DFT results

Q: What does r²SCAN+D3(BJ) give for MoSeTe (Pnma) (remark: doubtful)?
A: The conduction-band effective mass is 0.59 m0.

Task: estimate the GLLB-SC result for Mo2Se3Te (Pmc21) (remark: doubtful).
Answer: conduction-band effective mass 0.52 m0

Task: estimate the PBE result for Pb₂SnGeCl₈ (Pm) (remark: doubtful).
Answer: conduction-band effective mass 1.07 m0

Q: What does PBE give for Ga₂Sc₅InN₈ (P1)?
A: The conduction-band effective mass is 0.30 m0.

Q: What does rev-vdW-DF2 give for a 2D form of ordered W₀.₅Mo₀.₅O₃ (Pmc2₁) (2-layer)?
A: The conduction-band effective mass is 0.51 m0.

Task: estimate the PBEsol result for Ta4Fe4BiSb3 (P-43m).
Answer: conduction-band effective mass 0.35 m0

Task: estimate the PBEsol result for Mg₄Cd₄S₄Te₃Se (Imm2).
Answer: conduction-band effective mass 0.16 m0

Q: What does PBE give for MgAlInS4 (Imma)?
A: The conduction-band effective mass is 0.37 m0.

Q: What does vdW-DF-C09 give for K₄AgAuSbAs (Cm)?
A: The conduction-band effective mass is 0.33 m0.

Task: estimate the r2SCAN result for HgMg₃Zn₂S₄Se₂ (Cm).
Answer: conduction-band effective mass 0.21 m0

Task: estimate the r2SCAN result for a 2D form of 1T-SnSe₂ (P-3m1) (number of layers: 1).
Answer: conduction-band effective mass 0.33 m0

Q: What does PBEsol give for ordered Zn₀.₇₅Cd₀.₂₅P₂ (C222)?
A: The conduction-band effective mass is 0.27 m0.

Task: estimate the r²SCAN+D3(BJ) result for Zn2NCl (P3m1) (remark: doubtful: the gap is so narrow that the bands may be inverted).
Answer: conduction-band effective mass 0.10 m0

Task: estimate the PBEsol result for GeSnSiN₄ (Pm).
Answer: conduction-band effective mass 0.28 m0

Task: estimate the LDA result for ScLa2AlO6 (R-3) (remark: doubtful).
Answer: conduction-band effective mass 2.34 m0

Q: What does WC give for In₃AlGa₂P₅As (P1)?
A: The conduction-band effective mass is 0.07 m0.